Simulation summary

Formula & System & Method & Remark & Result \\
\hline
(CH3)2NNH2* → CH3N(CH2)NH2* + H* on Ru(0001) precovered with 1.3 dmpd nm⁻² & 1.59 nm² cell, dmpd: 2,4-dimethylpentadienyl & harmonic transition-state theory on rev-vdW-DF2 & this method missed its lab check on clean surfaces' barriers; may be too fast, as any rise to the separated fragments isn't counted & log10(k$_{1}$/s⁻¹), forward step, T = 200 °C 7.2; log10(k$_{1}$/s⁻¹), forward step, T = 300 °C 8.2; log10(k$_{1}$/s⁻¹), forward step, T = 400 °C 8.9 \\
reaction AlH3(N(CH3)3)* → AlH2(N(CH3)3)* + H* on Al/Ni-terminated NiAl(110) precovered with 1.2 iPr-dad per nm² & 1.64 nm² cell, iPr-dad: 1,4-diisopropyl-1,4-diazabutadiene & harmonic transition-state theory on optB88-vdW//rev-vdW-DF2 & the same calculation in rev-vdW-DF2 missed its lab check on clean surfaces' barriers; may be too fast, as any rise to the separated fragments isn't counted & log10(k$_{1}$/s⁻¹), forward step, T = 200 °C 12.5; log10(k$_{1}$/s⁻¹), forward step, T = 300 °C 12.7; log10(k$_{1}$/s⁻¹), forward step, T = 400 °C 12.8; base-10 logarithm of the reaction probability per incident gas molecule at 300 °C, if not blocked by the layer 0.0 \\
the reaction CH3CH2I* → CH3CHI* + H* on Rh(111) precovered with 3.0 PF3 per nm² & 1.01 nm² cell & harmonic transition-state theory on optB88-vdW//rev-vdW-DF2 & the same calculation in rev-vdW-DF2 missed its lab check on clean surfaces' barriers; the barrier may be too high, as the path starts above the reactants' lowest state; only an estimate, as no saddle converged; may be too fast, as any rise to the separated fragments isn't counted; a reactant or product has no intact minimum; further bonds break past the saddle & log10(k$_{1}$/s⁻¹), forward step, T = 200 °C 4.0; log10(k$_{1}$/s⁻¹), forward step, T = 300 °C 5.5; log10(k$_{1}$/s⁻¹), forward step, T = 400 °C 6.6 \\
Hf(HBr)N* formation from Hf(NH)Br* on Hf/N-terminated HfN(100) & - & harmonic transition-state theory on r²SCAN+rVV10//rev-vdW-DF2 & the same calculation in rev-vdW-DF2 missed its lab check on barriers; the path's real top is probably higher; only an estimate, as no saddle converged & log10(k$_{1}$/s⁻¹), forward step, T = 200 °C -24.4; log10(k$_{1}$/s⁻¹), forward step, T = 300 °C -17.8; log10(k$_{1}$/s⁻¹), forward step, T = 400 °C -13.1; 300 °C reverse rate constant, log10(k/s⁻¹) 12.6 \\
decomposition of adsorbed CHC(C)O to adsorbed CCO and adsorbed CH on the Ir(100) surface & - & harmonic transition-state theory on RPBE//rev-vdW-DF2 & - & log10(k$_{1}$/s⁻¹), forward step, T = 200 °C 5.8; log10(k$_{1}$/s⁻¹), forward step, T = 300 °C 7.2; log10(k$_{1}$/s⁻¹), forward step, T = 400 °C 8.2; log₁₀(k_−1/s⁻¹), reverse step, per site with θ = 1 for each reacting adsorbate, T = 300 °C -3.1 \\
Si$_{2}$H$_{6}$* → 2 SiH$_{3}$* over Ni–Si-terminated NiSi(111) bearing 2.6 PF$_{3}$ per nm² & 1.16 nm² surface supercell & harmonic transition-state theory on rev-vdW-DF2 & this method missed its lab check on clean surfaces' barriers; the surface itself rearranges; the layer rearranges into a higher form than its reference, and a lower one may exist & log10(k$_{1}$/s⁻¹), forward step, T = 200 °C 4.7; log10(k$_{1}$/s⁻¹), forward step, T = 300 °C 5.8; log10(k$_{1}$/s⁻¹), forward step, T = 400 °C 6.6; log₁₀(k_−1/s⁻¹), reverse step, per site with θ = 1 for each reacting adsorbate, T = 300 °C -5.8 \\
the reaction Ru(dmbd)(CO)3* → Ru(CO)3* + dmbd* on Al/Ru-terminated RuAl(110) & dmbd: 2,3-dimethylbutadiene & harmonic transition-state theory on rev-vdW-DF2 & this method missed its lab check on barriers; only an estimate, as no saddle converged & log10(k$_{1}$/s⁻¹), forward step, T = 200 °C 0.7; log10(k$_{1}$/s⁻¹), forward step, T = 300 °C 3.1; log10(k$_{1}$/s⁻¹), forward step, T = 400 °C 4.7; log₁₀(k_−1/s⁻¹), reverse step, per site with θ = 1 for each reacting adsorbate, T = 300 °C -8.1; log10 of the reaction probability per incident gas molecule at 300 °C 0.0 \\
the reaction SiCl2F2* → SiCl2F* + F* on Co/Si-terminated CoSi2(110) & - & harmonic transition-state theory on RPBE//rev-vdW-DF2 & DFT didn't follow the whole path; the reactant is unbound in this method, so this means little & log10(k$_{1}$/s⁻¹), forward step, T = 200 °C -1.6; log10(k$_{1}$/s⁻¹), forward step, T = 300 °C 0.8; log10(k$_{1}$/s⁻¹), forward step, T = 400 °C 2.4 \\
CH$_{3}$CH$_{2}$CH$_{3}$* → CH$_{3}$CH$_{2}$CH$_{2}$* + H* on the Al-terminated D0₂₃ ZrAl$_{3}$(110) surface & - & harmonic transition-state theory on RPBE//rev-vdW-DF2 & the reactant is unbound in this method, so this means little & log10(k$_{1}$/s⁻¹), forward step, T = 200 °C -3.1; log10(k$_{1}$/s⁻¹), forward step, T = 300 °C -0.5; log10(k$_{1}$/s⁻¹), forward step, T = 400 °C 1.3 \\
surface reaction HCN(ad) → CH(ad) + N(ad) on the Si termination of tetragonal WSi$_{2}$(112) in the presence of preadsorbed Si (14.5 atoms per nm²) & 1.24 nm² surface supercell & harmonic transition-state theory on RPBE//rev-vdW-DF2 & an adsorbed state may be short-lived; the surface itself rearranges; the search may have missed a lower arrangement of the layer & log10(k$_{1}$/s⁻¹), forward step, T = 200 °C 9.0; log10(k$_{1}$/s⁻¹), forward step, T = 300 °C 9.7; log10(k$_{1}$/s⁻¹), forward step, T = 400 °C 10.1 \\
reaction Co(iPr-dad)2* → Co(CH3CH(CH3)NCHCNCH(CH3)CH3)(iPr-dad)* + H* on Co/Si-terminated CoSi(100) precovered with 1.9 N(CH3)2 per nm² & 1.56 nm² cell, iPr-dad: 1,4-diisopropyl-1,4-diazabutadiene & harmonic transition-state theory on r²SCAN+rVV10//rev-vdW-DF2 & the same calculation in rev-vdW-DF2 missed its lab check on clean surfaces' barriers; the energy of spin polarization is rev-vdW-DF2's; the slab's lower magnetic state isn't used; may be too fast, as any rise to the separated fragments isn't counted & log10(k$_{1}$/s⁻¹), forward step, T = 200 °C 8.1; log10(k$_{1}$/s⁻¹), forward step, T = 300 °C 9.5; log10(k$_{1}$/s⁻¹), forward step, T = 400 °C 10.5 \\
Mo(111) surface reaction step Al(CH$_{3}$)$_{2}$(s) + MoO$_{2}$I$_{2}$(s) → Al(CH$_{3}$)$_{2}$I(s) + MoO$_{2}$I(s), with (s) denoting an adsorbed surface species & - & harmonic transition-state theory on optB88-vdW//rev-vdW-DF2 & the same calculation in rev-vdW-DF2 missed its lab check on barriers; a bond is so stretched that an adsorbate may be little more than its pieces; the barrier may be far too high, as the path may not begin at the reactant's lowest pose; the path's real top is probably higher; only an estimate, as no saddle converged & log10 k$_{fwd}$ (s⁻¹ per site, unit coverages) at 200 °C -4.1; log10 k$_{fwd}$ (s⁻¹ per site, unit coverages) at 300 °C -1.3; log10 k$_{fwd}$ (s⁻¹ per site, unit coverages) at 400 °C 0.7 \\
the reaction SiH2I2* → SiHI2* + H* on Si-terminated tetragonal MoSi2(112) precovered with 3.6 (Cp) per nm² & 1.65 nm² cell & harmonic transition-state theory on rev-vdW-DF2 & this method missed its lab check on clean surfaces' barriers; the layer rearranges into a higher form than its reference, and a lower one may exist; the search may have missed a lower arrangement of the layer; the barrier may be too low, as DFT didn't follow the whole path & log10(k$_{1}$/s⁻¹), forward step, T = 200 °C -0.7; log10(k$_{1}$/s⁻¹), forward step, T = 300 °C 1.6; log10(k$_{1}$/s⁻¹), forward step, T = 400 °C 3.2; log₁₀(k_−1/s⁻¹), reverse step, per site with θ = 1 for each reacting adsorbate, T = 300 °C 3.1; base-10 logarithm of the reaction probability per incident gas molecule at 300 °C, if not blocked by the layer -11.9 \\
the reaction ScCp2Cl* → ScCpCl* + (Cp)* on Sc/Si-terminated ScSi(010) (axes c < a < b) & - & harmonic transition-state theory on RPBE//rev-vdW-DF2 & DFT didn't follow the whole path & log10(k$_{1}$/s⁻¹), forward step, T = 200 °C 10.9; log10(k$_{1}$/s⁻¹), forward step, T = 300 °C 11.4; log10(k$_{1}$/s⁻¹), forward step, T = 400 °C 11.7; log₁₀(k_−1/s⁻¹), reverse step, per site with θ = 1 for each reacting adsorbate, T = 300 °C 8.2; log10 of the reaction probability per incident gas molecule at 300 °C -1.5 \\
CH$_{2}$OH* scission to CHOH* + H* on Si-terminated ZrSi$_{2}$ (021) (axis convention c < a < b) & - & harmonic transition-state theory on RPBE//rev-vdW-DF2 & - & log10(k$_{1}$/s⁻¹), forward step, T = 200 °C -0.1; log10(k$_{1}$/s⁻¹), forward step, T = 300 °C 2.1; log10(k$_{1}$/s⁻¹), forward step, T = 400 °C 3.7; log₁₀(k_−1/s⁻¹), reverse step, per site with θ = 1 for each reacting adsorbate, T = 300 °C 5.8 \\
reaction Ni(EtCp)2* + H* → Ni(EtCp)* + EtCpH* on Ni(111) & EtCpH: 1-ethylcyclopentadiene & harmonic transition-state theory on rev-vdW-DF2 & this method missed its lab check on barriers; the path may rise further; only an estimate, as no saddle converged & log10 k$_{fwd}$ (s⁻¹ per site, unit coverages) at 200 °C 9.0; log10 k$_{fwd}$ (s⁻¹ per site, unit coverages) at 300 °C 9.7; log10 k$_{fwd}$ (s⁻¹ per site, unit coverages) at 400 °C 10.2; log₁₀(k_−1/s⁻¹), reverse step, per site with θ = 1 for each reacting adsorbate, T = 300 °C 1.1 \\
reaction AlH3(N(CH3)3)* → AlH2(N(CH3)3)* + H* on Al/Sc-terminated Al3Sc(111) precovered with 5.2 I per nm² & 1.16 nm² surface supercell & harmonic transition-state theory on r²SCAN+rVV10//rev-vdW-DF2 & the same calculation in rev-vdW-DF2 missed its lab check on clean surfaces' barriers; the layer rearranges into a higher form than its reference, and a lower one may exist; may be too fast, as any rise to the separated fragments isn't counted & log10(k$_{1}$/s⁻¹), forward step, T = 200 °C 10.8; log10(k$_{1}$/s⁻¹), forward step, T = 300 °C 11.1; log10(k$_{1}$/s⁻¹), forward step, T = 400 °C 11.2 \\
reaction Pt(CH2)(CH3)2(Cp)* → Pt(CH3)2(Cp)* + CH2* on Pt(111) & - & harmonic transition-state theory on RPBE//rev-vdW-DF2 & an adsorbate's ring lies on the surface, and has nearly left its metal & log10(k$_{1}$/s⁻¹), forward step, T = 200 °C 9.8; log10(k$_{1}$/s⁻¹), forward step, T = 300 °C 10.4; log10(k$_{1}$/s⁻¹), forward step, T = 400 °C 10.8; log₁₀(k_−1/s⁻¹), reverse step, per site with θ = 1 for each reacting adsorbate, T = 300 °C 5.2 \\
reaction Co(CH3CH(CH2)CH3)(tmeda)Cl* → Co(tmeda)Cl* + CH3CH(CH2)CH3* on Al/Co-terminated CoAl(110) & tmeda: tetramethylethylenediamine & harmonic transition-state theory on RPBE//rev-vdW-DF2 & a bond is so stretched that an adsorbate may be little more than its pieces; no saddle was found on the path; further bonds break past the saddle & log10(k$_{1}$/s⁻¹), forward step, T = 200 °C 9.8; log10(k$_{1}$/s⁻¹), forward step, T = 300 °C 10.4; log10(k$_{1}$/s⁻¹), forward step, T = 400 °C 10.9 \\
the reaction AlH3(N(CH3)3)* → AlH2(N(CH3)3)* + H* on Al/Cu-terminated θ-CuAl2(101) & - & harmonic transition-state theory on optB88-vdW//rev-vdW-DF2 & the same calculation in rev-vdW-DF2 missed its lab check on barriers; a bond is so stretched that an adsorbate may be little more than its pieces; the path may not begin at the reactant's pose; it probably has a faster way to split & log10(k$_{1}$/s⁻¹), forward step, T = 200 °C 10.5; log10(k$_{1}$/s⁻¹), forward step, T = 300 °C 10.9; log10(k$_{1}$/s⁻¹), forward step, T = 400 °C 11.2 \\
the reaction CH* → C* + H* on Al-terminated Ni2Al3(10-11) & - & harmonic transition-state theory on optB88-vdW//rev-vdW-DF2 & the same calculation in rev-vdW-DF2 missed its lab check on barriers & log10(k$_{1}$/s⁻¹), forward step, T = 200 °C -6.1; log10(k$_{1}$/s⁻¹), forward step, T = 300 °C -2.7; log10(k$_{1}$/s⁻¹), forward step, T = 400 °C -0.3; log₁₀(k_−1/s⁻¹), reverse step, per site with θ = 1 for each reacting adsorbate, T = 300 °C 0.7 \\
elementary step HI* → H* + I* on the Al-terminated Al$_{3}$Ta(110) surface bearing 6.5 pre-adsorbed I per nm² & 1.4 nm² surface supercell & harmonic transition-state theory on optB88-vdW//rev-vdW-DF2 & the same calculation in rev-vdW-DF2 missed its lab check on clean surfaces' barriers; the layer has a lower arrangement that the search missed & log10(k$_{1}$/s⁻¹), forward step, T = 200 °C 4.7; log10(k$_{1}$/s⁻¹), forward step, T = 300 °C 6.0; log10(k$_{1}$/s⁻¹), forward step, T = 400 °C 7.0; base-10 logarithm of the reaction probability per incident gas molecule at 300 °C, if not blocked by the layer -6.0 \\
reaction Ti(CH3)(Cp)* → Ti(Cp)* + CH3* on Si/Ti-terminated Ti5Si3(0001) & - & harmonic transition-state theory on r²SCAN+rVV10//rev-vdW-DF2 & the same calculation in rev-vdW-DF2 missed its lab check on barriers; run without spin, with rev-vdW-DF2's change with spin added; the program warned about an electronic state & log10(k$_{1}$/s⁻¹), forward step, T = 200 °C 5.4; log10(k$_{1}$/s⁻¹), forward step, T = 300 °C 6.9; log10(k$_{1}$/s⁻¹), forward step, T = 400 °C 7.9; log₁₀(k_−1/s⁻¹), reverse step, per site with θ = 1 for each reacting adsorbate, T = 300 °C -0.2 \\